DFT results

Crystal & Space group & System & Theory & {103} Wulff area fraction [%] \\
\hline
TiTaN2 & P4/mmm, tetragonal & face: (1 0 3) & r2SCAN & 0.0 \\